Calculated properties

Formula & Symmetry & Functional & Average bond length from Ru to its 6 closest atoms [Å] & Average bond length from Fe to its 6 closest atoms [Å] \\
\hline
La3Fe2RuCo6 & C2/m & r2SCAN meta-GGA & 2.420 & 2.395 \\